| formula | space group | case | theory | remark | result |
|---|---|---|---|---|---|
| silver zinc indium telluride AgZnInTe<sub>3</sub> | Cm, #8 | - | r2SCAN+SOC | The undoped crystal's own electrons and holes change the coefficient by 10 μV/K or more up to 10¹⁸ per cm³ at 600 K and up to 10¹⁹ at 900 K, and the second set's often at heavier doping and lower temperature too. Those values hang on the gap, and on giving electrons and holes the same relaxation time. r2SCAN usually makes a gap too narrow. HSE06 gives these bands a gap of 0.87 eV | intrinsic thermopower along the third most conductive direction at 300 K -816 μV/K; intrinsic thermopower along the third most conductive direction at 600 K -454 μV/K; intrinsic thermopower along the third most conductive direction at 900 K -332 μV/K |
| AlWO4 | C2/m | at 600 K | r2SCAN+U | - | median group velocity v<sub>g</sub> of the heat carriers in the most thermally resistive direction 2.7 km/s; median heat-carrier lifetime in the least thermally conductive direction 6.7 ps |
| calcium titanium fluoride CaTiF<sub>5</sub> | C2/c, #15 | - | r2SCAN+U and HSE06 | - | centre of the most intense infrared absorption band 544 cm-1; intensity of the strongest IR band 790 km/mol; total infrared absorption intensity 2539 km/mol; largest ω<sub>LO</sub> among the polar modes 709 cm-1 |
| Ga<sub>3</sub>O<sub>3</sub>(AsO<sub>4</sub>) | R3m, #160 | - | r2SCAN | signs depend on the cell's orientation | d<sub>33</sub> (SHG) 0.68 pm/V; d<sub>31</sub> (SHG) -0.41 pm/V; d<sub>22</sub> (SHG) -0.18 pm/V |
| MgSb2O6 | P42/mnm | - | r2SCAN | - | centre of the most intense infrared absorption band 650 cm-1; intensity of the strongest IR band 2106 km/mol; total infrared absorption intensity 6649 km/mol; largest ω<sub>LO</sub> among the polar modes 797 cm-1 |
| gallium sulfide Ga<sub>2</sub>S<sub>3</sub> | I4<sub>1</sub>md, #109 | temp. 600 K | r2SCAN+rVV10 | - | third- to second-order force ratio F<sub>3</sub>/F<sub>2</sub> in percent at classical thermal displacements 25; four-phonon scattering as a percentage of all scattering of heat-carrying phonons 27; wave-like tunneling share of κ<sub>L</sub> in percent 8 |
| Sn4TeS3 | Pm | holes | r2SCAN+SOC | The undoped crystal's own electrons and holes change the coefficient by 10 μV/K or more up to 10¹⁸ per cm³ at 600 K and up to 10¹⁹ at 900 K, and the second set's often at heavier doping and lower temperature too. Those values hang on the gap, and on giving electrons and holes the same relaxation time. r2SCAN usually makes a gap too narrow. HSE06 gives these bands a gap of 0.67 eV | largest ratio of power factor to scattering time at 300 K 6.4 ×10¹⁰ W/(m K² s); largest ratio of power factor to scattering time at 600 K 12 ×10¹⁰ W/(m K² s); largest ratio of power factor to scattering time at 900 K 18 ×10¹⁰ W/(m K² s) |
| MgNi3F8 | R-3m | at 300 K | r2SCAN+U+rVV10 | - | 50% quantile of the κ<sub>L</sub>-weighted phonon frequency distribution 90 cm-1; 90% quantile of the κ<sub>L</sub>-weighted phonon frequency distribution 200 cm-1 |
| GeSbF<sub>5</sub> | P1, #1 | - | r2SCAN and r2SCAN+rVV10 | signs depend on the cell's orientation | bare electronic contribution to r<sub>42</sub> -0.26 pm/V; bare electronic contribution to r<sub>51</sub> -0.58 pm/V; bare electronic contribution to r<sub>33</sub> -0.40 pm/V; bare electronic contribution to r<sub>12</sub> -0.35 pm/V; bare electronic contribution to r<sub>31</sub> -0.21 pm/V; bare electronic contribution to r<sub>62</sub> 0.28 pm/V |
| molybdenum fluoride MoF<sub>3</sub> | Pm-3m, #221 | - | HSE06 | - | high-frequency dielectric constant 2.43; refr. index 1.56; refractive index anisotropy (Δn) 0.000; R (below E<sub>g</sub>) 0.048; α<sub>el</sub> 5.36 Å³ per formula unit |
| magnesium cadmium oxide MgCdO<sub>2</sub> | Cm, #8 | - | r2SCAN+SOC | - | Seebeck coefficient S (undoped, DOS scattering, 900 K) -778 μV/K |
| strontium aluminum antimonide SrAl<sub>2</sub>Sb<sub>2</sub> | R-3m, #166 | p-type carriers | HSE06+SOC | - | Seebeck coefficient S at T = 600 K and doping concentration 1e+18 cm⁻³ 96 μV/K; Seebeck coefficient S at T = 600 K and doping concentration 1e+19 cm⁻³ 186 μV/K; Seebeck coefficient S at T = 600 K and doping concentration 1e+20 cm⁻³ 71 μV/K |
| Ba5Ir2O9 | P321 | - | r2SCAN | - | root-mean-square displacement of Ba along one axis at 0 K 0.038 Å; root-mean-square displacement of Ir along one axis at 0 K 0.027 Å; root-mean-square displacement of O along one axis at 0 K 0.059 Å |
| CoMn<sub>2</sub>SiO<sub>4</sub> | Cm, #8 | - | HSE06 | - | high-frequency dielectric constant 5.01; refr. index 2.24; refractive index anisotropy (Δn) 0.170; R (below E<sub>g</sub>) 0.146; α<sub>el</sub> 13.3 Å³ per formula unit |
| theophrastite (Ni(OH)<sub>2</sub>) | - | - | r2SCAN+U+rVV10 | - | closest O–H contact distance 0.96 Å; closest Ni–O contact distance 2.07 Å |
| Cu2HgSnS4 | Pmn21 | holes | HSE06+SOC | - | largest ratio of power factor to scattering time at 300 K 9.1 ×10¹⁰ W/(m K² s); largest ratio of power factor to scattering time at 600 K 28 ×10¹⁰ W/(m K² s); largest ratio of power factor to scattering time at 900 K 45 ×10¹⁰ W/(m K² s) |
| nowackiite (Cu<sub>6</sub>Zn<sub>3</sub>As<sub>4</sub>S<sub>12</sub>) | - | - | r2SCAN | - | Frohlich mass (hole) 0.69 m0; electron Fröhlich mass 0.64 m0 |
| zinc beryllium selenide Zn<sub>3</sub>BeSe<sub>4</sub> | P-43m, #215 | - | r2SCAN | - | maximum Pockels coefficient r<sub>max</sub> 1.87 pm/V; largest EO figure of merit n³r 28.7 pm/V; maximum electro-optic figure of merit n³r/ε (ε along the field) 3.17 pm/V; refr. index 2.485 |
| hafnium platinum bismuth antimonide Hf<sub>3</sub>Pt<sub>4</sub>Bi<sub>2</sub>Sb<sub>2</sub> | I-42m, #121 | p-type carriers | HSE06+SOC | - | largest ratio of power factor to scattering time at 300 K 13 ×10¹⁰ W/(m K² s); largest ratio of power factor to scattering time at 600 K 30 ×10¹⁰ W/(m K² s); largest ratio of power factor to scattering time at 900 K 45 ×10¹⁰ W/(m K² s) |
| Ti<sub>4</sub>PdZn intermetallic | P4/mmm, #123 | - | r2SCAN | - | ρ(300 K) 37.0 μΩ cm |
| sulvanite-type Cu<sub>3</sub>TaS<sub>4</sub> | - | temp. 300 K | r2SCAN | - | frequency ω at which the normalized cumulative κ<sub>L</sub> of 100 nm grains reaches 50% 50 cm-1; frequency ω at which the normalized cumulative κ<sub>L</sub> of 100 nm grains reaches 90% 78 cm-1 |
| Au<sub>2</sub>TeS | Cm, #8 | n-type conduction | r2SCAN+SOC | The undoped crystal's own electrons and holes change the coefficient by 10 μV/K or more up to 10²⁰ per cm³ at 300 K, up to 10²⁰ at 600 K and up to 10²⁰ at 900 K, and the second set's often at heavier doping and lower temperature too. Those values hang on the overlap, and on giving electrons and holes the same relaxation time. r2SCAN can close a real gap. HSE06 gives these bands no gap | Seebeck coefficient S at T = 600 K and doping concentration 1e+18 cm⁻³ -13 μV/K; Seebeck coefficient S at T = 600 K and doping concentration 1e+19 cm⁻³ -14 μV/K; Seebeck coefficient S at T = 600 K and doping concentration 1e+20 cm⁻³ -29 μV/K; Seebeck coefficient S at T = 600 K and doping concentration 1e+21 cm⁻³ -43 μV/K |
| NiV2Te2O10 | P-1 | at 600 K | r2SCAN+U | - | lattice thermal conductivity along the a axis within a single 100 nm grain 1.9 W m-1 K-1; b-axis lattice thermal conductivity of a single 100 nm grain 2.6 W m-1 K-1; c-axis lattice thermal conductivity of a single 100 nm grain 2.0 W m-1 K-1 |
| magnesium aluminum selenide Mg<sub>3</sub>Al<sub>2</sub>Se<sub>6</sub> | R3, #146 | temp. 600 K | r2SCAN+rVV10 | - | lattice contribution to the thermal conductivity parallel to a 2.1 W m-1 K-1; lattice thermal conductivity along the b axis 2.1 W m-1 K-1; lattice thermal conductivity κ<sub>l</sub> in the c direction 2.2 W m-1 K-1 |